Calculations on an O atom (in C8H10O2Ru; bonded to C; one of 2 alike) of the adsorbed product of the step Ru(dmbd)(CO)3 → Ru(dmbd)(CO)2* + CO* (dmbd = 2,3-dimethylbutadiene) on Al(111) (clean surface) (coverage = 0.91/nm2) with r²SCAN ΔSCF on r²SCAN+rVV10 geometries (remark: not checked against measurements; the product may have lower forms) yield an E_B(O 1s) + φ(adsorbate-free surface) − E_B(O 1s of gaseous Ru(dmbd)(CO)3, site bonded to C) of -2.24 eV, an initial-state part of the O 1s shift (relative to O bonded to C in gaseous Ru(dmbd)(CO)3, after adding the adsorbate-free surface's work function) of 0.13 eV and a final-state (screening) part of the O 1s shift (relative to O bonded to C in gaseous Ru(dmbd)(CO)3, after adding the adsorbate-free surface's work function) of -2.37 eV.
With ωB97M-V/C-PCM//B3LYP-D4, we obtain for the aqueous cleavage of the In-O bond of In(OH)2(H2O)-OGa(OH)2(H2O) (a cluster model of an oxide of In, Ga, Zn or Sn, such as IGZO or ITO) by H3PO4 (with 3 extra explicit water molecules and 1 M etchant, route where the new group first attaches to the metal) (remark: this method missed its lab check; the metal has fewer neighbors than in many solids, so may react far more easily than its film; the metal may hold too few waters; ωB97M-V's barriers on metals are below measured ones; forms with a further bridge, which can be much lower, were left out) an effective activation Gibbs energy at 25 °C (maximum rise above the lowest preceding minimum, reactants included) of 47.0 kJ/mol and a common logarithm of the transition-state theory (TST) rate per bond per second in 1 molar etchant at 25 °C of 4.6.
Calculations on annealed O adlayer on CsCl-type RuAl(110), randomly deposited, areal density 15.9 atoms/nm² (configurational average (2 samples), supercell area A = 101 Å²) with DFT (r2SCAN) (remark: not checked against measurements) yield a share of surface-reflected electrons that conserve k∥ of 0.49 and a fraction of electrons reflected into a different band of 0.43.
Calculations on a surface Mo atom (bonded to H and 10 Mo, and to 2 C and Ru of the adsorbate; 0.1 Å above the adsorbate-free surface's top heavy atom) beside intact adsorbed (benzene)(1,3-cyclohexadiene)ruthenium on Mo(110) (clean surface) (coverage = 0.89/nm2) with PBEsol ΔSCF on r²SCAN+rVV10 geometries (remark: its lab check passed, but had no case like this; partly dissociated, with a bond stretched by over 18%) yield a Mo 3d5/2 core-electron binding energy (CEBE) from E_F on a scale anchored to one measured line of 228.04 eV and a Mo 3d5/2 CLS relative to the substrate component of 0.15 eV.
Calculations on boron on the arsenic site in aluminum arsenide (best-case growth conditions for incorporation, μ_B = -0.09 eV and μ_As = -1.25 eV with the elemental standard states as zero) with r²SCAN with HSE06 band edges + a polaron self-interaction correction (remark: not checked against measurements) yield a formation energy E_f of the defect with charge -1 for a Fermi level at the top of the valence band of 3.35 eV.
Calculations on an O atom (bonded to 3 Ga; 3.78 Å from the defect) at an O vacancy (charge +2; the missing O was bonded to 3 Ga; nearest metals Ga at 1.9 Å, Ga at 2.1 Å, Ga at 2.3 Å, Ga at 3.0 Å and Ga at 3.1 Å) in am-Ga2O3 with HSE06 on r²SCAN geometries (remark: such values missed their lab check; a learned potential made the glass; includes a lasting rearrangement of the glass) yield an oxygen-17 quadrupolar coupling C_Q of 5.95 MHz.
Calculations on the gas-phase reaction BPh3 → BPh2 + Ph with PBE0-D3(BJ) yield a d_reactant(B-C), leaving ligand of 1.558 Å, an overall Wiberg-Mayer bond order between the leaving ligand and the rest of the complex of 1.02, a relaxed bond force constant k_relaxed for the bond that dissociates of 383 N/m, a q_Bader(LG), reactant (LG = leaving group) of -0.67 e and an electronic dissociation energy to unrelaxed fragments of 514 kJ/mol.
With RPBE on rescaled r²SCAN geometries, we obtain for one Cl atom captured by the Ir monovacancy in cubic IrAl in #221 (remark: not checked against measurements; the real crystal is probably full of vacancies, unlike this ideal one; the small cell strains the interstitial, raising its energy) a log₁₀ c_v for 50% Cl trapping at 100 °C (c_v in vacancies per host atom) of -58.2, a log₁₀ c_v for 50% Cl trapping at 400 °C (c_v in vacancies per host atom) of -32.7 and a log₁₀ c_v for 50% Cl trapping at 800 °C (c_v in vacancies per host atom) of -20.9.
Calculations on the gas-phase reaction AlCl3 → AlCl2 + Cl with a collision-limit estimate on CCSD(T)//PBE0-D3(BJ) (remark: not checked against measurements) yield a log10 of the upper limit to the high-pressure-limit rate constant (s⁻¹) at 200 °C of -35.6, a log10 of the upper limit to the high-pressure-limit rate constant (s⁻¹) at 300 °C of -26.4 and a log10 of the upper limit to the high-pressure-limit rate constant (s⁻¹) at 400 °C of -19.9.
Calculations on the reaction SnH4(g) → SnH3* + H* (dissociative adsorption; SnH3 goes to the Si adatom and H to the Si rest atom) at an adatom and the nearest rest atom (bare Si and bare Si) on clean Si(111)-(2×2) adatom reconstruction (1.54 nm² slab cell) with transition-state theory on RPBE//r²SCAN+rVV10 (remark: r2SCAN+rVV10 missed its lab check on barriers; a barrierless path may exist; a lower path may exist) yield a log10(rate/s⁻¹) per free site from the gas at 1 Torr, 400 °C of 0.7, a log10(rate/s⁻¹) per free site from the gas at 1 Torr, 600 °C of 1.1, a log10(rate/s⁻¹) per free site from the gas at 1 Torr, 800 °C of 1.4 and a log10(rate/s⁻¹) per free site from the gas at 1 Torr, 1000 °C of 1.7.
With HSE06//r²SCAN+rVV10, we obtain for the reaction HCl(g) → HCl(surface, split or whole) on amorphous HfO2 surface with an initial OH density of 6.7 nm⁻², after uptake of 6.7 HCl nm⁻² (lateral cell area of 1.20 nm²) (remark: not checked against measurements; a rebuilt layer, which a real surface needn't reach; one patch of a glass that a learned potential made) a ΔE_r averaged over coverage from 0 to this value of -0.86 eV and an average reaction energy from 5.0 per nm² to this coverage of -0.57 eV.
Calculations on the reaction O-[C4H12NSi]* + HfCp2Cl2 → O-Hf(C5H5)2Cl* + [C4H12NSi]Cl (HfCp2Cl2 = dichlorobis(cyclopentadienyl)hafnium) at a full inhibitor layer of bis(dimethylamino)dimethylsilane (bound by SiMe2(NMe2)2 + H* → SiC4H12N* + C2H7N; 2.1 per nm²), less one molecule per cell, on amorphous SiO2 with 4.1 OH per 100 Å² of surface (in-plane cell area 1.45 nm², pressure of the gas 10 Pa) with transition-state theory on r²SCAN+rVV10 (remark: not checked against measurements; a spectator ligand has slipped on or left its metal; one patch of a glass that a learned potential made; the reference layer relaxed to a lower form; the slab has a lower form; with estimated vibrations) yield a log10 of the net turnover frequency in s⁻¹ at 150 °C, neglecting competing reactions of -28.7, a log10 of the net turnover frequency in s⁻¹ at 250 °C, neglecting competing reactions of -23.7 and a log10 of the net turnover frequency in s⁻¹ at 350 °C, neglecting competing reactions of -20.2.
With binary-encounter-Bethe (BEB) theory on Hartree-Fock orbitals with an ωB97M-V threshold, we obtain for gaseous AlCl2(NCO) (name: dichloro(isocyanato)aluminium) (remark: not checked against measurements) an electron-impact ionization rate constant (Maxwellian EEDF, T_e = 2 eV) of 1.2e-16 m³/s, an electron-impact ionization rate constant (Maxwellian EEDF, T_e = 3 eV) of 1.4e-15 m³/s, an electron-impact ionization rate constant (Maxwellian EEDF, T_e = 5 eV) of 1.2e-14 m³/s and an electron-impact ionization rate constant (Maxwellian EEDF, T_e = 10 eV) of 7.3e-14 m³/s.
Calculations on the band of the in-plane vibration of H bonded to three Ru (4 modes per cell) at the reacting site after the step H2 → H* + H* (H2 dissociates at a bond to H) on bare Ru(0001) (1.0 nm² cell) with r²SCAN+rVV10 (remark: such values missed their lab check in r2SCAN+rVV10; the product may have lower forms) yield an intensity-weighted average harmonic wavenumber of 809 1/cm and a harmonic wavenumber after deuteration (H → D) of 572 1/cm.
Calculations on an inhibitor layer of (dimethylamino)trimethylsilane (bound by SiMe3(NMe2) + H* → SiC3H9* + C2H7N) on amorphous InGaZnO4 with 6.9 OH per nm² (1.16 nm² cell) with r²SCAN+rVV10 (remark: this method missed its lab check on layers' densities and losses; one patch of a glass that a learned potential made; the slab has a lower form) yield a saturation coverage, until sites run out or further molecules gain over 0.5 eV less than the first of 3.4 molecules per nm².
With PBEsol ΔSCF on r²SCAN+rVV10 geometries, we obtain for a C atom (in CH3Ga; bonded to 3 H and Ga) of reacted GaMe3 (split into CH3Ga (on Co) and 2 × CH3 (on Co)) on Co(0001) (clean surface) (coverage = 1.19/nm2) (remark: its lab check passed, but had no case like this; other products may be lower; the hole is probably overscreened in this small cell) a C 1s core-electron binding energy (CEBE) from E_F on a scale anchored to one measured line of 284.01 eV.
Calculations on an O atom (of a hydroxyl; neighbours In at 2.18 Å (which has 5 O), In at 2.28 Å (6 O), In at 2.38 Å (5 O); H at 0.977 Å; 0.98 Å from the defect) at interstitial H (charge +1; as a hydroxyl; nearest metals In at 2.6 Å, Ga at 2.6 Å, In at 2.7 Å, Ga at 2.8 Å and In at 2.8 Å) in In-Ga-Zn oxide (amorphous, 2:1:1 metal atomic ratio) (broadening of 1 eV, energy axis shifted so the ZnO peak matches experiment) with r²SCAN with half a core hole (remark: such values missed their lab check; a learned potential made the glass) yield a X-ray absorption onset E_onset at the O K edge (0.25 Mb criterion) of 533.46 eV, a center of gravity of the O K-edge absorption from 528 to 548 eV of 539.78 eV, a X-ray absorption peak energy E_p (O K edge, 1st of 4 peaks) of 536.0 eV, an O K-edge XAS peak position (peak 2 of 4) of 537.5 eV, an energy of the 3rd of 4 absorption maxima at the oxygen K edge of 540.1 eV and a X-ray absorption peak energy E_p (O K edge, 4th of 4 peaks) of 544.1 eV.
With PBE0-D3(BJ), we obtain for the gas-phase reaction AlMe2F → AlMeF + Me (remark: not checked against measurements) a bond dissociation enthalpy (BDE) at 298 K of 334.9 kJ/mol and a reaction entropy ΔS_r (298 K, 1 bar) of 144 J/(mol K).
With HSE06 on r²SCAN geometries, we obtain for a Ga atom (bonded to 4 O at 1.81 to 1.89 Å) (the lower in coupling of 2 such) in In-Ga-Zn oxide (amorphous, 1:4:1 metal atomic ratio) (sample 2, generated by quenching, no defect introduced) (remark: such values missed their lab check; a learned potential made the glass) a nuclear quadrupole coupling constant C_Q of ⁷¹Ga of -14.4 MHz.
Calculations on hydrogen in an interstitial position complexed with a vacancy on the phosphorus sublattice in indium phosphide (charge +2, atom: In with 1 H at 1.86 Å and 3 P at 2.56 Å, 1.9 Å from the defect) with r²SCAN ΔSCF (remark: such values missed their lab check, which had only other elements; one k-point can split like atoms by about 0.3 eV) yield an In 3d core-level shift relative to the perfect crystal of 0.53 eV, an initial-state contribution to the In 3d core-level shift relative to the perfect crystal of 0.49 eV and a screening contribution to the In 3d binding-energy shift with respect to the pristine crystal of 0.04 eV.
Calculations on the gas-phase ion-pair formation e⁻ + FeCpH(CO)2 → FeCp(CO)2⁺ + H⁻ + e⁻ with r²SCAN-D4//ωB97X-D3(BJ) (remark: not checked against measurements; the double hybrid and the other functionals disagree) yield a thermochemical reaction threshold ΔE(0 K) of 9.42 eV.
Calculations on a C atom (in C2H6Al; bonded to 3 H and Al; one of 2 alike) of the adsorbed product of the step O-H* + AlMe3 → O-AlMe2* + CH4 on amorphous Ta2O5 with 4.7 OH per nm² (coverage 0.79 per nm²) with HSE06 ΔSCF on r²SCAN+rVV10 geometries (remark: not checked against measurements; one small patch, and a learned potential made the glass; the surface is metastable, as it has a lower form; the product may have lower forms) yield a ΔBE(C 1s) vs. C bonded to 3 H and Al in AlMe3(g) of -2.03 eV.
Calculations on the reaction N-Hf(NH2)2(NEtMe)* + NH3 → N-Hf(NH2)3* + HNEtMe (co-reactant's ligand exchange; following N-H* + Hf(NEtMe)4 → N-Hf(NEtMe)3* + HNEtMe and then N-Hf(NEtMe)3* + NH3 → N-Hf(NH2)(NEtMe)2* + HNEtMe and then N-Hf(NH2)(NEtMe)2* + NH3 → N-Hf(NH2)2(NEtMe)* + HNEtMe; the grafted Hf is bonded to one NH and one NH2 of the surface) on β-Si3N4(0001), surface coverage 6.0 NH2 nm⁻² and 6.0 NH nm⁻² (1.50 nm² slab cell) with transition-state theory on ωB97M-V//r²SCAN+rVV10 (remark: r2SCAN+rVV10 missed its lab check on barriers) yield a log10(rate/s⁻¹) per free site from the gas at 1 Torr, 100 °C of -2.1, a log10(rate/s⁻¹) per free site from the gas at 1 Torr, 200 °C of -1.2, a log10(rate/s⁻¹) per free site from the gas at 1 Torr, 300 °C of -0.6, a log10(rate/s⁻¹) per free site from the gas at 1 Torr, 400 °C of -0.1, a log₁₀ of the first-order rate constant for reaction from the adsorbed state, in s⁻¹, at 100 °C of 1.7 and a log₁₀ of the first-order rate constant for reaction from the adsorbed state, in s⁻¹, at 200 °C of 4.0.
Calculations on cleavage of the TeCl2–O bond in gas-phase TeOCl2 with r²SCAN-D4//ωB97X-D3(BJ) (remark: not checked against measurements) yield a bond dissociation energy at 0 K of 3.96 eV.